Q: What does DFT (PBEsol) give for PbTi2SnO6 [Fm-3m]?
A: The elastic constant C44 is 95.18 GPa.

Q: What does SevenNet-l3i5 (machine-learned potential) give for trigonal HfN3VZr [P3m1]?
A: The elastic constant C44 is 113.3 GPa, the ν (Hill average) is 0.316, the longitudinal sound speed in the polycrystalline material is 6.183 km s⁻¹, the S-wave velocity of the polycrystalline material is 3.206 km s⁻¹ and the Debye temperature from elastic constants is 481.8 K.